InVO2 in R-3m, no. 166 was studied in r2SCAN meta-GGA, where its magnetic moment equals 0.46 μB per atom.
Fe3Pt3Sb2As in P-6, no. 174 was studied in PBEsol+SOC, where its magnetic moment equals 0.91 μB per atom.
Within DFT-LDA, NbMoCu6 in P4/mmm, no. 123 (in the unit cell of NbMoAl6) is found to have a magnetic moment of 0.14 μB per atom.
Within WC, NiRh2 in Immm, no. 71 (in the unit cell of IrRh2) is found to have a magnetic moment of 0.00 μB per atom.
LaCo3Pd2 in Cmmm, no. 65 (uniaxial strain ε = -2% along [010]) was studied in r²SCAN+rVV10, where its magnetic moment equals 0.85 μB per atom.
VB2F8 in C2/m, no. 12 was studied in r²SCAN+D3(BJ), where its magnetic moment equals 0.27 μB per atom.
Within PBEsol+SOC, TaCo2Ga in Fm-3m (-2.4% biaxial strain in the (001) plane) is found to have a magnetic moment of 0.41 μB per atom.
Within DFT (PBEsol), Rh3NiGa2 in P-3m1 (+0.75% shear strain between [0001] and [11-20]) (remark: doubtful: two programs disagree under PBEsol) is found to have a magnetic moment of 0.15 μB per atom.
Within DFT-LDA, Ba2CoO3 in Immm is found to have a magnetic moment of 0.27 μB per atom.
Within r2SCAN meta-GGA, CoAu2In2 in P3m1, no. 156 is found to have a magnetic moment of 0.30 μB per atom.
Within MS0, CaMn2P2 in P2_1/m, no. 11 is found to have a magnetic moment of 0.86 μB per atom.
Within DFT (PBEsol), WFeIrRh in I-4m2, no. 119 is found to have a magnetic moment of 0.57 μB per atom.